DFT results

compound & symmetry & system & theory & remark & result \\
\hline
bare CoSi$_2$(111) slab whose topmost trilayer is Si–Co–Si & - & C atom (in CO; bonded to O, and to Co of the surface) of reacted Mo(CO)6 (split into C5MoO5 (on Co and Si) and CO (on Co)), coverage 0.91 per nm² & r2SCAN+rVV10 & other products may be lower & C–O bond length 1.15 Å; adsorbate–surface C–Co bond length 1.73 Å; vertical position with respect to the top non-H surface atom prior to adsorption 1.4 Å \\
monoclinic Ga$_2$O$_3$ & - & substitutional Sn impurity at the Ga site next to a substitutional C impurity at the O site, charge +1, at a 3-fold site of O and a 6-fold site of Ga, Cs symmetry & RPBE at r2SCAN's lattice & - & C-O bond distance at the defect site 1.561 Å \\
α-Al2O3 & R-3c & C on O's site next to Hf on Al's site, charge +1, C1 symmetry & PBEsol at r2SCAN's lattice & - & C-O bond distance at the defect site 1.664 Å \\
TiN(111) with a mixed O/OH termination (O:OH = 2:1) filling all sites of the next N layer & - & C atom (bonded to O and 2 C, and to Ti of the surface) of intact adsorbed hexafluoroacetylacetone (enol), coverage 1.08 per nm² & r2SCAN+rVV10 & an idealized termination; a bond of the surface opens & C–O bond length 1.39 Å; length of the shortest carbon–carbon bond 1.46 Å; maximum C–C bond length 1.50 Å; adsorbate–surface C–Ti bond length 2.07 Å; vertical position with respect to the top non-H surface atom prior to adsorption 2.6 Å \\
bare MgO(100) surface & - & C atom (bonded to O and W, and to O of the surface) of intact adsorbed W(CO)6, coverage 0.71 per nm² & r2SCAN+rVV10 & - & C–O bond length 1.24 Å; C–W bond length 2.28 Å; adsorbate–surface C–O bond length 1.41 Å; vertical position with respect to the top non-H surface atom prior to adsorption 1.7 Å \\
m-HfO$_2$ & - & substitutional F impurity at the O site next to a substitutional C impurity at the O site, charge +2, at a 3-fold site of O, C1 symmetry & RPBE at r2SCAN's lattice & - & C-O bond distance at the defect site 1.464 Å; mean separation of the defect's fluorine atom from 3 neighbouring hafnium atoms 2.219 Å \\
O(2×2)/Ru(0001) surface with hcp-site O at 1/4 ML coverage & - & C atom (in CO; bonded to O, and to Ru of the surface) of reacted COS (split into CO (on Ru) and S (on Ru)), coverage 0.99 per nm² & r2SCAN+rVV10 & other products may be lower & C–O bond length 1.15 Å; adsorbate–surface C–Ru bond length 1.89 Å; vertical position with respect to the top non-H surface atom prior to adsorption 0.8 Å \\
Si(100)-(2×1), with one F on each dimer atom & - & C atom (in CO; bonded to O, and to 2 Si of the surface) of reacted CO (inserted into a surface Si-Si bond), coverage 0.85 per nm² & r2SCAN+rVV10 & other products may be lower & C–O bond length 1.21 Å; adsorbate–surface C–Si bond length 1.95 Å; vertical position with respect to the top non-H surface atom prior to adsorption -0.5 Å \\
bare (111)-oriented rhodium surface & - & C atom (in C5O5W; bonded to O and W; one of 2 alike) of the adsorbed product of the step W(CO)5* → W(CO)4* + CO* (earlier: W(CO)6 dissociates at its bond to CO), coverage 1.01 per nm² & r2SCAN+rVV10 & the product may have lower forms & C–O bond length 1.15 Å; C–W bond length 2.04 Å; vertical position with respect to the top non-H surface atom prior to adsorption 2.9 Å \\
bare a-InGaZnO$_4$ surface & - & C atom (bonded to O and Co, and to O of the surface) of intact adsorbed CoCp(CO)2, coverage 0.86 per nm² & r2SCAN+rVV10 & one small patch, and a learned potential made the glass; a bond of the surface opens & C–O bond length 1.27 Å; C–Co bond length 1.89 Å; adsorbate–surface C–O bond length 1.32 Å; vertical position with respect to the top non-H surface atom prior to adsorption 0.2 Å \\
Mo(110) slab with a p(2×1) array of O adatoms in threefold-coordinated hollows (½ monolayer) & - & C atom (in C5MoO5; bonded to O and Mo, and to 3 Mo of the surface) of reacted Mo(CO)6 (split into C5MoO5 (on Mo and O) and CO (on Mo)), coverage 0.89 per nm² & r2SCAN+rVV10 & other products may be lower & C–O bond length 1.25 Å; C–Mo bond length 2.21 Å; smallest r(C–Mo) to a substrate atom 2.14 Å; maximum bond length r$_{max}$(C–Mo_surf) 2.36 Å; vertical position with respect to the top non-H surface atom prior to adsorption 0.5 Å \\
bare Cu(111) & - & C atom (in C5CrO5; bonded to O and Cr) of reacted Cr(CO)6 (split into C5CrO5 (on Cu) and CO (on Cu)), coverage 1.14 per nm² & r2SCAN+rVV10 & other products may be lower & C–O bond length 1.14 Å; C–Cr bond length 1.84 Å; vertical position with respect to the top non-H surface atom prior to adsorption 4.0 Å \\
α-quartz SiO$_2$ & No. 154 & substitutional C impurity at the Si site next to a substitutional C impurity at the Si site, charge +1, C1 symmetry & PBEsol at r2SCAN's lattice & - & defect bond length d_C-O (shortest) 1.210 Å; ⟨d(C–O)⟩ (3 neighbors, defect C with the larger minimum C–O distance) 1.284 Å \\
bare NiAl(110) & - & C atom (bonded to O and Mo, and to Ni and Al of the surface; one of 2 alike) of intact adsorbed Mo(CO)6, coverage 1.08 per nm² & r2SCAN+rVV10 & at best metastable, as a reacted form is lower & C–O bond length 1.24 Å; C–Mo bond length 2.22 Å; adsorbate–surface C–Ni bond length 1.81 Å; adsorbate–surface C–Al bond length 2.31 Å; vertical position with respect to the top non-H surface atom prior to adsorption 1.6 Å \\
Ir(111), with a quarter layer of O in fcc hollows (2×2) & - & C atom (in C6H5CoO; bonded to O and Co, and to 3 Ir of the surface) of reacted CoCp(CO)2 (split into C6H5CoO (on Ir) and CO (on Ir)), coverage 0.98 per nm² & r2SCAN+rVV10 & other products may be lower & C–O bond length 1.24 Å; C–Co bond length 1.80 Å; smallest r(C–Ir) to a substrate atom 2.09 Å; maximum bond length r$_{max}$(C–Ir_surf) 2.40 Å; vertical position with respect to the top non-H surface atom prior to adsorption 0.4 Å \\
bare RuAl(110) surface & - & C atom (bonded to O and Co, and to 2 Ru and Al of the surface; one of 2 alike) of intact adsorbed CoCp(CO)2, coverage 1.00 per nm² & r2SCAN+rVV10 & - & C–O bond length 1.24 Å; C–Co bond length 1.98 Å; smallest r(C–Ru) to a substrate atom 1.97 Å; maximum bond length r$_{max}$(C–Ru_surf) 2.27 Å; adsorbate–surface C–Al bond length 2.26 Å; vertical position with respect to the top non-H surface atom prior to adsorption 1.5 Å \\